DFT results

| formula | system | method | remark | result |
|---|---|---|---|---|
| gaseous Cl2 | name: chlorine | ωB97M-V//ωB97X-D3(BJ) | not checked against measurements | vertical electron affinity 0.64 eV |
| gaseous NiClBr | name: bromochloronickel | CCSD(T)//ωB97X-D3(BJ) | not checked against measurements; not a one-electron transition, so may not be a spectrum's first strong band | vertical electron affinity 3.04 eV; negative-ion vertical detachment energy 3.25 eV |
| gaseous AgBr | name: silver monobromide | B2GP-PLYP-D3(BJ)//ωB97X-D3(BJ) | not checked against measurements | vertical electron affinity 1.44 eV; EA (adiabatic) 1.54 eV; negative-ion vertical detachment energy 1.65 eV |
| gaseous Ni(PF3)3 | name: tris(trifluorophosphine)nickel | ωB97M-V//ωB97X-D3(BJ) | not checked against measurements | vertical electron affinity 1.16 eV; EA (adiabatic) 1.62 eV; negative-ion vertical detachment energy 2.03 eV |
| gaseous MoCl4I | name: tetrachloroiodomolybdenum | PBE0-D3(BJ)//ωB97X-D3(BJ) | not checked against measurements; probably a little low, as the bonds to iodine come out too short | vertical electron affinity 3.70 eV; negative-ion vertical detachment energy 4.16 eV |
| gaseous InI3 | name: indium triiodide | PBE0-D3(BJ)//ωB97X-D3(BJ) | not checked against measurements; probably a little low, as the bonds to iodine come out too short | vertical electron affinity 1.29 eV; negative-ion vertical detachment energy 3.07 eV |
| gaseous InMeI | name: iodo(methyl)indium | ωB97M-V//ωB97X-D3(BJ) | not checked against measurements; probably a little low, as the bonds to iodine come out too short | vertical electron affinity 1.69 eV; negative-ion vertical detachment energy 2.49 eV |
| gaseous GaFI | name: fluoroiodogallium | PBE0-D3(BJ)//ωB97X-D3(BJ) | not checked against measurements; probably a little low, as the bonds to iodine come out too short | vertical electron affinity 2.37 eV; negative-ion vertical detachment energy 3.31 eV |
| gaseous SnI3 | name: tin triiodide | B2GP-PLYP-D3(BJ)//ωB97X-D3(BJ) | not checked against measurements; probably a little low, as the bonds to iodine come out too short | vertical electron affinity 3.13 eV; negative-ion vertical detachment energy 4.02 eV |
| gaseous Ni(CO)2(py) | name: dicarbonyl(pyridine)nickel | B2GP-PLYP-D3(BJ)//ωB97X-D3(BJ) | not checked against measurements | vertical electron affinity 0.25 eV; EA (adiabatic) 0.58 eV; negative-ion vertical detachment energy 0.64 eV |
| gaseous PdO2 | name: palladium dioxide | PBE0-D3(BJ)//ωB97X-D3(BJ) | not checked against measurements; a ground state's spin is unsure; not a one-electron transition, so may not be a spectrum's first strong band | vertical electron affinity 2.89 eV |
| gaseous Mo(NMe2)3 | name: tris(dimethylamido)molybdenum | B2GP-PLYP-D3(BJ)//ωB97X-D3(BJ) | not checked against measurements; spin-contaminated; an electronic state is unsure | vertical electron affinity -0.16 eV; EA (adiabatic) -0.08 eV; negative-ion vertical detachment energy -0.08 eV |
| gaseous GeBr2I2 | name: dibromodiiodogermane | r2SCAN-D4//ωB97X-D3(BJ) | not checked against measurements; probably a little low, as the bonds to iodine come out too short | vertical electron affinity 1.71 eV; negative-ion vertical detachment energy 3.28 eV |
| gaseous Ru(PF3)2 | name: bis(trifluorophosphine)ruthenium | B2GP-PLYP-D3(BJ)//ωB97X-D3(BJ) | not checked against measurements; a ground state's spin is unsure; spin-contaminated; an electronic state is unsure | vertical electron affinity 1.21 eV |
| gaseous As2 | name: diarsenic | r2SCAN-D4//ωB97X-D3(BJ) | not checked against measurements | vertical electron affinity 0.81 eV; EA (adiabatic) 0.98 eV; negative-ion vertical detachment energy 1.02 eV |
| gaseous Ru(CO)3(NCMe) | name: (acetonitrile)tricarbonylruthenium | B2GP-PLYP-D3(BJ)//ωB97X-D3(BJ) | not checked against measurements; an electronic state is unsure | vertical electron affinity 0.31 eV |
| gaseous FeCl(CO)4 | name: tetracarbonylchloroiron | B2GP-PLYP-D3(BJ)//ωB97X-D3(BJ) | not checked against measurements; the double hybrid and the other functionals disagree | vertical electron affinity 2.90 eV; EA (adiabatic) 3.83 eV; negative-ion vertical detachment energy 4.55 eV |
| gaseous TiClBr | name: bromochlorotitanium | B2GP-PLYP-D3(BJ)//ωB97X-D3(BJ) | not checked against measurements; spin-contaminated | vertical electron affinity 1.19 eV |
| gaseous Co(MeCp)(CO) | name: carbonyl(methylcyclopentadienyl)cobalt | ωB97M-V//ωB97X-D3(BJ) | not checked against measurements; the double hybrid and the other functionals disagree; spin-contaminated; an electronic state is unsure | vertical electron affinity 0.34 eV |
| gaseous FeF(CO)2 | name: dicarbonylfluoroiron | ωB97M-V//ωB97X-D3(BJ) | not checked against measurements; a ground state's spin is unsure; spin-contaminated | vertical electron affinity 1.27 eV |
| gaseous Fe(C2H4)(CO)3 | name: tricarbonyl(ethylene)iron | ωB97M-V//ωB97X-D3(BJ) | not checked against measurements; a ground state's spin is unsure; spin-contaminated | vertical electron affinity 1.15 eV |
| gaseous Ni(CO) | name: carbonylnickel | CCSD(T)//ωB97X-D3(BJ) | not checked against measurements; spin-contaminated | vertical electron affinity 0.48 eV |
| gaseous InHI2 | name: hydridodiiodoindium | ωB97M-V//ωB97X-D3(BJ) | not checked against measurements; probably a little low, as the bonds to iodine come out too short | vertical electron affinity 0.63 eV; negative-ion vertical detachment energy 2.68 eV |
| gaseous NiCpH | name: (cyclopentadienyl)hydridonickel | PBE0-D3(BJ)//ωB97X-D3(BJ) | not checked against measurements; the double hybrid and the other functionals disagree | vertical electron affinity 0.93 eV; EA (adiabatic) 1.16 eV |